Electrons in Sr2Sn(Se4)(OH)6·6H2O (space group P-1) was studied in r2SCAN+SOC (remark: The undoped crystal's own electrons and holes change the coefficient by 10 μV/K or more up to 10¹⁹ per cm³ at 900 K, and the second set's often at heavier doping and lower temperature too. Those values hang on the gap, and on giving electrons and holes the same relaxation time. r2SCAN usually makes a gap too narrow. HSE06 gives these bands a gap of 1.45 eV), where its absolute Seebeck coefficient S(T = 600 K) at doping level N = 1e+18 cm⁻³ equals -580 μV/K, its absolute Seebeck coefficient S(T = 600 K) at doping level N = 1e+19 cm⁻³ equals -384 μV/K, its absolute Seebeck coefficient S(T = 600 K) at doping level N = 1e+20 cm⁻³ equals -190 μV/K and its absolute Seebeck coefficient S(T = 600 K) at doping level N = 1e+21 cm⁻³ equals -34 μV/K.

Valence-band holes in AlH4KO14P4 (space group P-1) was studied in r2SCAN+SOC, where its absolute Seebeck coefficient S(T = 600 K) at doping level N = 1e+18 cm⁻³ equals 786 μV/K, its absolute Seebeck coefficient S(T = 600 K) at doping level N = 1e+19 cm⁻³ equals 588 μV/K, its absolute Seebeck coefficient S(T = 600 K) at doping level N = 1e+20 cm⁻³ equals 389 μV/K and its absolute Seebeck coefficient S(T = 600 K) at doping level N = 1e+21 cm⁻³ equals 187 μV/K.

Free carriers (electrons) in natisite-type GeNa2O5Ti was studied in HSE06+SOC, where its absolute Seebeck coefficient S(T = 600 K) at doping level N = 1e+18 cm⁻³ equals -794 μV/K, its absolute Seebeck coefficient S(T = 600 K) at doping level N = 1e+19 cm⁻³ equals -596 μV/K, its absolute Seebeck coefficient S(T = 600 K) at doping level N = 1e+20 cm⁻³ equals -398 μV/K and its absolute Seebeck coefficient S(T = 600 K) at doping level N = 1e+21 cm⁻³ equals -203 μV/K.

Within HSE06+SOC, electrons in Ge(SeO3)2 (space group P21/c) is found to have an absolute Seebeck coefficient S(T = 600 K) at doping level N = 1e+18 cm⁻³ of -585 μV/K, an absolute Seebeck coefficient S(T = 600 K) at doping level N = 1e+19 cm⁻³ of -387 μV/K, an absolute Seebeck coefficient S(T = 600 K) at doping level N = 1e+20 cm⁻³ of -199 μV/K and an absolute Seebeck coefficient S(T = 600 K) at doping level N = 1e+21 cm⁻³ of -73 μV/K.

Electrons in Tl3VO4 (space group Imm2) was studied in r2SCAN+SOC, where its absolute Seebeck coefficient S(T = 600 K) at doping level N = 1e+18 cm⁻³ equals -754 μV/K, its absolute Seebeck coefficient S(T = 600 K) at doping level N = 1e+19 cm⁻³ equals -556 μV/K, its absolute Seebeck coefficient S(T = 600 K) at doping level N = 1e+20 cm⁻³ equals -358 μV/K and its absolute Seebeck coefficient S(T = 600 K) at doping level N = 1e+21 cm⁻³ equals -164 μV/K.

Valence-band holes in MgO10P2Ti2 (space group P2_1/c) was studied in HSE06+SOC, where its absolute Seebeck coefficient S(T = 600 K) at doping level N = 1e+18 cm⁻³ equals 795 μV/K, its absolute Seebeck coefficient S(T = 600 K) at doping level N = 1e+19 cm⁻³ equals 597 μV/K, its absolute Seebeck coefficient S(T = 600 K) at doping level N = 1e+20 cm⁻³ equals 399 μV/K and its absolute Seebeck coefficient S(T = 600 K) at doping level N = 1e+21 cm⁻³ equals 202 μV/K.

Within HSE06+SOC, valence-band holes in BBaF2GaO3 (space group P6_3/m) is found to have an absolute Seebeck coefficient S(T = 600 K) at doping level N = 1e+18 cm⁻³ of 819 μV/K, an absolute Seebeck coefficient S(T = 600 K) at doping level N = 1e+19 cm⁻³ of 621 μV/K, an absolute Seebeck coefficient S(T = 600 K) at doping level N = 1e+20 cm⁻³ of 422 μV/K and an absolute Seebeck coefficient S(T = 600 K) at doping level N = 1e+21 cm⁻³ of 223 μV/K.

Free carriers (electrons) in barium magnesium selenide BaMgSe2 (space group Cmcm) was studied in r2SCAN+SOC, where its absolute Seebeck coefficient S(T = 600 K) at doping level N = 1e+18 cm⁻³ equals -490 μV/K, its absolute Seebeck coefficient S(T = 600 K) at doping level N = 1e+19 cm⁻³ equals -295 μV/K and its absolute Seebeck coefficient S(T = 600 K) at doping level N = 1e+20 cm⁻³ equals -122 μV/K.

Free carriers (electrons) in 3R-tantalum carbosulfide was studied in r2SCAN+SOC (remark: The undoped crystal's own electrons and holes change the coefficient by 10 μV/K or more up to 10²¹ per cm³ at 300 K, up to 10²¹ at 600 K and up to 10²¹ at 900 K, and the second set's often at heavier doping and lower temperature too. Those values hang on the overlap, and on giving electrons and holes the same relaxation time. r2SCAN can close a real gap), where its absolute Seebeck coefficient S(T = 600 K) at doping level N = 1e+18 cm⁻³ equals -18 μV/K, its absolute Seebeck coefficient S(T = 600 K) at doping level N = 1e+19 cm⁻³ equals -18 μV/K, its absolute Seebeck coefficient S(T = 600 K) at doping level N = 1e+20 cm⁻³ equals -18 μV/K and its absolute Seebeck coefficient S(T = 600 K) at doping level N = 1e+21 cm⁻³ equals -15 μV/K.

Electrons in HgCdS2 (space group Pmn21) was studied in HSE06+SOC, where its absolute Seebeck coefficient S(T = 600 K) at doping level N = 1e+18 cm⁻³ equals -320 μV/K, its absolute Seebeck coefficient S(T = 600 K) at doping level N = 1e+19 cm⁻³ equals -144 μV/K and its absolute Seebeck coefficient S(T = 600 K) at doping level N = 1e+20 cm⁻³ equals -45 μV/K.

Within HSE06+SOC, free carriers (electrons) in barium silver sulfide Ba3Ag2S4 (space group C2/m) is found to have an absolute Seebeck coefficient S(T = 600 K) at doping level N = 1e+18 cm⁻³ of -505 μV/K, an absolute Seebeck coefficient S(T = 600 K) at doping level N = 1e+19 cm⁻³ of -315 μV/K, an absolute Seebeck coefficient S(T = 600 K) at doping level N = 1e+20 cm⁻³ of -170 μV/K and an absolute Seebeck coefficient S(T = 600 K) at doping level N = 1e+21 cm⁻³ of -49 μV/K.

Within HSE06+SOC, valence-band holes in lanthanum fluoride (space group P6_3/mmc) is found to have an absolute Seebeck coefficient S(T = 600 K) at doping level N = 1e+18 cm⁻³ of 707 μV/K, an absolute Seebeck coefficient S(T = 600 K) at doping level N = 1e+19 cm⁻³ of 508 μV/K, an absolute Seebeck coefficient S(T = 600 K) at doping level N = 1e+20 cm⁻³ of 313 μV/K and an absolute Seebeck coefficient S(T = 600 K) at doping level N = 1e+21 cm⁻³ of 138 μV/K.

Holes in ZnB4O7 (space group Cmcm) was studied in HSE06+SOC, where its absolute Seebeck coefficient S(T = 600 K) at doping level N = 1e+18 cm⁻³ equals 691 μV/K, its absolute Seebeck coefficient S(T = 600 K) at doping level N = 1e+19 cm⁻³ equals 493 μV/K, its absolute Seebeck coefficient S(T = 600 K) at doping level N = 1e+20 cm⁻³ equals 298 μV/K and its absolute Seebeck coefficient S(T = 600 K) at doping level N = 1e+21 cm⁻³ equals 122 μV/K.

Within r2SCAN+SOC, valence-band holes in NdOSbZn (space group P4/nmm) (remark: The undoped crystal's own electrons and holes change the coefficient by 10 μV/K or more up to 10¹⁸ per cm³ at 300 K, up to 10¹⁹ at 600 K and up to 10²⁰ at 900 K, and the second set's often at heavier doping and lower temperature too. Those values, of which some even have their sign reversed, hang on the gap, and on giving electrons and holes the same relaxation time. r2SCAN usually makes a gap too narrow. In the DFT code and without spin-orbit coupling, HSE06 gives these bands a gap of 0.83 eV) is found to have an absolute Seebeck coefficient S(T = 600 K) at doping level N = 1e+18 cm⁻³ of -20 μV/K, an absolute Seebeck coefficient S(T = 600 K) at doping level N = 1e+19 cm⁻³ of 283 μV/K, an absolute Seebeck coefficient S(T = 600 K) at doping level N = 1e+20 cm⁻³ of 200 μV/K and an absolute Seebeck coefficient S(T = 600 K) at doping level N = 1e+21 cm⁻³ of 79 μV/K.

Within r2SCAN+SOC, free carriers (electrons) in 1:2 ordered perovskite barium magnesium niobate is found to have an absolute Seebeck coefficient S(T = 600 K) at doping level N = 1e+18 cm⁻³ of -702 μV/K, an absolute Seebeck coefficient S(T = 600 K) at doping level N = 1e+19 cm⁻³ of -505 μV/K, an absolute Seebeck coefficient S(T = 600 K) at doping level N = 1e+20 cm⁻³ of -319 μV/K and an absolute Seebeck coefficient S(T = 600 K) at doping level N = 1e+21 cm⁻³ of -158 μV/K.

Holes in Mg2Rh5GaB2 (space group P4/mbm) was studied in r2SCAN+SOC (remark: The undoped crystal's own electrons and holes change the coefficient by 10 μV/K or more up to 10²¹ per cm³ at 300 K, up to 10²¹ at 600 K and up to 10²¹ at 900 K, and the second set's often at heavier doping and lower temperature too. Those values hang on the overlap, and on giving electrons and holes the same relaxation time. r2SCAN can close a real gap), where its absolute Seebeck coefficient S(T = 600 K) at doping level N = 1e+18 cm⁻³ equals 19 μV/K, its absolute Seebeck coefficient S(T = 600 K) at doping level N = 1e+19 cm⁻³ equals 19 μV/K, its absolute Seebeck coefficient S(T = 600 K) at doping level N = 1e+20 cm⁻³ equals 19 μV/K and its absolute Seebeck coefficient S(T = 600 K) at doping level N = 1e+21 cm⁻³ equals 16 μV/K.

Electrons in CuGaCOCl4 (space group P-1) was studied in r2SCAN+SOC, where its absolute Seebeck coefficient S(T = 600 K) at doping level N = 1e+18 cm⁻³ equals -721 μV/K, its absolute Seebeck coefficient S(T = 600 K) at doping level N = 1e+19 cm⁻³ equals -523 μV/K, its absolute Seebeck coefficient S(T = 600 K) at doping level N = 1e+20 cm⁻³ equals -325 μV/K and its absolute Seebeck coefficient S(T = 600 K) at doping level N = 1e+21 cm⁻³ equals -130 μV/K.

Within r2SCAN+SOC, valence-band holes in lithium tantalum oxide Li5TaO5 (space group C2/m) is found to have an absolute Seebeck coefficient S(T = 600 K) at doping level N = 1e+18 cm⁻³ of 820 μV/K, an absolute Seebeck coefficient S(T = 600 K) at doping level N = 1e+19 cm⁻³ of 622 μV/K, an absolute Seebeck coefficient S(T = 600 K) at doping level N = 1e+20 cm⁻³ of 424 μV/K and an absolute Seebeck coefficient S(T = 600 K) at doping level N = 1e+21 cm⁻³ of 230 μV/K.

Within r2SCAN+SOC, free carriers (electrons) in lithium holmium oxide LiHoO2 (space group P2_1/c) is found to have an absolute Seebeck coefficient S(T = 600 K) at doping level N = 1e+18 cm⁻³ of -486 μV/K, an absolute Seebeck coefficient S(T = 600 K) at doping level N = 1e+19 cm⁻³ of -291 μV/K and an absolute Seebeck coefficient S(T = 600 K) at doping level N = 1e+20 cm⁻³ of -119 μV/K.

Within HSE06+SOC, free carriers (electrons) in GeH2O4Sr (space group I-42d) is found to have an absolute Seebeck coefficient S(T = 600 K) at doping level N = 1e+18 cm⁻³ of -473 μV/K, an absolute Seebeck coefficient S(T = 600 K) at doping level N = 1e+19 cm⁻³ of -278 μV/K and an absolute Seebeck coefficient S(T = 600 K) at doping level N = 1e+20 cm⁻³ of -110 μV/K.

Free carriers (electrons) in Ag6CrO8Si (space group I4_1/amd) was studied in HSE06+SOC, where its absolute Seebeck coefficient S(T = 600 K) at doping level N = 1e+18 cm⁻³ equals -505 μV/K, its absolute Seebeck coefficient S(T = 600 K) at doping level N = 1e+19 cm⁻³ equals -314 μV/K and its absolute Seebeck coefficient S(T = 600 K) at doping level N = 1e+20 cm⁻³ equals -136 μV/K.

Within HSE06+SOC, free carriers (electrons) in strontium lutetium oxide Sr3Lu4O9 (space group R3) is found to have an absolute Seebeck coefficient S(T = 600 K) at doping level N = 1e+18 cm⁻³ of -471 μV/K, an absolute Seebeck coefficient S(T = 600 K) at doping level N = 1e+19 cm⁻³ of -276 μV/K and an absolute Seebeck coefficient S(T = 600 K) at doping level N = 1e+20 cm⁻³ of -108 μV/K.

Within r2SCAN+SOC, free carriers (electrons) in rubidium hexafluoroscandate (space group Fm-3m) is found to have an absolute Seebeck coefficient S(T = 600 K) at doping level N = 1e+18 cm⁻³ of -502 μV/K, an absolute Seebeck coefficient S(T = 600 K) at doping level N = 1e+19 cm⁻³ of -306 μV/K and an absolute Seebeck coefficient S(T = 600 K) at doping level N = 1e+20 cm⁻³ of -129 μV/K.

Within r2SCAN+SOC, free carriers (electrons) in gold(III) phosphate (space group C2/c) (remark: The electrons are so heavy that they may hop rather than move in bands, which the calculation assumes) is found to have an absolute Seebeck coefficient S(T = 600 K) at doping level N = 1e+18 cm⁻³ of -791 μV/K, an absolute Seebeck coefficient S(T = 600 K) at doping level N = 1e+19 cm⁻³ of -593 μV/K, an absolute Seebeck coefficient S(T = 600 K) at doping level N = 1e+20 cm⁻³ of -395 μV/K and an absolute Seebeck coefficient S(T = 600 K) at doping level N = 1e+21 cm⁻³ of -199 μV/K.